Li$_{3}$CaAg$_{2}$ [C2/m] / DFT (r2SCAN) / crystal density 3.78 g cm⁻³ / decomposition energy (negative if stable) 13 meV/atom / energy of cohesion 2.26 eV atom⁻¹ / Fermi-level density of states 0.40 per eV per atom
double perovskite LiLa$_{2}$IrO$_{6}$, neutral O vacancy (V$_{O}$) / DFT (r2SCAN) / vacancy-induced change in total magnetic moment 0.00 μ_B
Cu$_{2}$ZnSiSe$_{2}$S$_{2}$ [P1] / DFT (r2SCAN) / computed E$_{g}$^dir 1.54 eV
Pd4Sb3Te5 [R3] / r2SCAN+rVV10 / formation energy per atom -0.36 eV atom⁻¹
Tb5HgSe4 [I4/m] / r2SCAN+rVV10 / crystal density 8.82 g cm⁻³ / decomposition energy (negative if stable) -31 meV/atom / Fermi-level density of states 0.32 per eV per atom
MnAlSi [I4mm] / r2SCAN's bands and phonons, by Fröhlich's formula / larger of the electron and hole Fröhlich coupling constants, using r2SCAN phonons 0.5
wurtz-stannite Cu$_{2}$MgSiS$_{4}$ / an optimally tuned hybrid (PBE-based) / tuned percentage of short-range HF exchange 25.6 % / spread Ω of the Wannier function used in the optimal tuning 3.56 Å²
Ni$_{2}$Bi$_{3}$ [R$\bar{3}$c] / DFT (r2SCAN) / mean atomic volume 22.2 A^3/atom
ordered HgSiSb$_{1.5}$P$_{0.5}$ [C2] / hybrid DFT (HSE06) / computed E$_{g}$^dir 0.41 eV / bandgap calculated with spin–orbit coupling (SOC) 0.31 eV
Zr$_{2}$CoGe$_{2}$ [C2/m], (31$\bar{1}$) face / DFT (r2SCAN) / WF 4.10 eV
BaZnP$_{2}$O$_{7}$ [P$\bar{1}$] / r2SCAN+rVV10 / formation energy per atom -2.67 eV atom⁻¹
Mn$_{6}$Co$_{5}$Ge [Cmmm], (001) face / DFT (r2SCAN) / surface energy per unit area 1.92 J m⁻²
Tb$_{3}$Cu$_{4}$Sn$_{2}$Ge$_{2}$ [Immm] / DFT (r2SCAN) / crystal density 8.85 g cm⁻³ / decomposition energy (negative if stable) -21 meV/atom / Fermi-level density of states 0.20 per eV per atom
Y$_{2}$Zr$_{2}$N$_{3}$ [C2/m] / DFT (r2SCAN) / resistivity scaling figure of merit ρ$_{0}$ × λ 26.1 10⁻¹⁶ Ω m² / ρλ along the best axis 21.9 10⁻¹⁶ Ω m² / ρ$_{0λ}$ along the worst transport axis 32.5 10⁻¹⁶ Ω m² / current spin polarisation (positive for majority spin) 0.00 %
Y$_{3}$AlO$_{6}$ [Cmc2$_{1}$] / DFT (r2SCAN) / crystal density 4.96 g cm⁻³ / decomposition energy (negative if stable) 15 meV/atom / energy of cohesion 7.04 eV atom⁻¹
alpha-BiNbO$_{4}$ / r2SCAN+rVV10, averaged at 300 K / avg. m$_{h}$* 3.56 m_0
MnGaGe [P4/nmm] / r2SCAN+rVV10 / shear modulus of elasticity 55 GPa / Young's modulus E 132 GPa
rocksalt PrN [Fm$\bar{3}$m] / DFT (r2SCAN) / formation energy per atom -1.50 eV atom⁻¹; vs experimental value: formation enthalpy = -327 kJ/mol (rock salt)
La2Pd5Cu5 [Cmmm], (201) surface / DFT (r2SCAN) / surface energy per unit area 1.48 J m⁻²
CaRh$_{6}$SiSb$_{3}$ [P$\bar{6}$m2] / DFT (r2SCAN) / total magnetic moment per atom 0.00 μB per atom
TlZnAsO$_{4}$ [P2$_{1}$] / r2SCAN+rVV10 / shear modulus of elasticity 18 GPa / Young's modulus E 47 GPa
Bi$_{14}$PdBr$_{16}$ [P$\bar{1}$] / r2SCAN+rVV10 / crystal density 6.70 g cm⁻³ / decomposition energy (negative if stable) 17 meV/atom / energy of cohesion 2.62 eV atom⁻¹
NbPd$_{2}$ [Immm], (001) face / DFT (r2SCAN) / surface energy per unit area 2.13 J m⁻²
InAsSe [Pnma], neutral In vacancy (V$_{In}$) / r2SCAN+rVV10 / vacancy-induced change in total magnetic moment 0.00 μ_B